First-principles data

Measurements on MnSi (FeSi type, P213) find a density of 5.815 g/cm³. When MnSi (manganese monosilicide) in Pm-3m is calculated with DFT (PBE), the density is 6.31 g/cm3, the energy relative to competing phases is 137 meV atom⁻¹, the cohesive energy per atom is 4.54 eV per atom and the density of states at the Fermi level is 0.98 per eV per atom.
When ScMgCu in P-62m (no spin) is calculated with r2SCAN meta-GGA, the density is 3.95 g/cm3, the cohesive energy per atom is 3.36 eV per atom and the density of states at the Fermi level is 0.83 per eV per atom.
When AuBr (tetragonal) is measured, the density is 8.2 g/cm³ (298 K). We ran r2SCAN+D4 on AuBr (gold(I) bromide) in Cmme and found that its density is 8.16 g/cm3.
In experiments on Co3S4 (Fd-3m), the density is 4.86 g/cm³ (linneite, cubic). When spinel tricobalt tetrasulfide is calculated with r2SCAN meta-GGA, the density is 4.81 g/cm3, the energy relative to competing phases is -62 meV atom⁻¹ and the cohesive energy per atom is 4.25 eV per atom.
When NiCoO2 in Fd-3m is calculated with PBE+U, the density is 6.34 g/cm3.
We ran DFT (PBE) on Sr2AsH in R-3m and found that its density is 3.73 g/cm3, its energy relative to competing phases is 133 meV atom⁻¹ and its cohesive energy per atom is 2.91 eV per atom.
Measurements on HfTe5 (Cmcm) find a density of 6.858 g/cm³ (X-ray lattice constants). When HfTe5 (hafnium pentatelluride) in Cmcm is calculated with r2SCAN+rVV10, the density is 6.72 g/cm3, the energy relative to competing phases is -13 meV atom⁻¹, the cohesive energy per atom is 3.70 eV per atom and the density of states at the Fermi level is 0.03 per eV per atom.
When Ba2AcBiO6 in Fm-3m is calculated with r2SCAN meta-GGA, the density is 7.41 g/cm3, the energy relative to competing phases is 50 meV atom⁻¹ and the cohesive energy per atom is 5.20 eV per atom.
When Mg2TeSe in P-6m2 is calculated with r2SCAN meta-GGA, the density is 4.52 g/cm3, the energy relative to competing phases is 83 meV atom⁻¹ and the cohesive energy per atom is 3.24 eV per atom.
When CaCu2Ge2 in I4/mmm is calculated with r2SCAN meta-GGA, the density is 6.02 g/cm3, the cohesive energy per atom is 3.94 eV per atom and the density of states at the Fermi level is 0.30 per eV per atom.
When CaOsSi in P4/nmm (no spin) is calculated with r2SCAN meta-GGA, the density is 7.07 g/cm3, the cohesive energy per atom is 5.50 eV per atom and the density of states at the Fermi level is 0.375 per eV per atom.
Measurements on RhAs2 (P21/c) find a density of 8.127 g/cm³ (arsenopyrite, 298 K). When RhAs2 (rhodium diarsenide) in P21/c is calculated with r2SCAN meta-GGA, the density is 8.01 g/cm3, the energy relative to competing phases is -64 meV atom⁻¹ and the cohesive energy per atom is 4.29 eV per atom.